## calcium tin nitride (CaSnN2) (P63/mmc)
HSE06 hybrid DFT results
mean atomic volume: 12.9 Å³ per atom